DFT results

Within HSE12s, the Au<sub>2</sub>ScMg (110) surface (space group Fm-3m) (9.3 Å thick film) is found to have a calculated bandgap of 0.00 eV.

Within HSEsol, Al<sub>6</sub>CoRu<sub>4</sub>Fe (space group Amm2) (remark: not the ground state) is found to have a calculated bandgap of 0.00 eV.

Within r2SCAN, CrPdAs (space group P-62m) is found to have a calculated bandgap of 0.00 eV.

the NiBa<sub>2</sub>N<sub>2</sub> (001) surface (space group I4/mmm) (18.9 Å thick film) was studied in HSE06 (remark: doubtful), where its calculated bandgap equals 1.26 eV.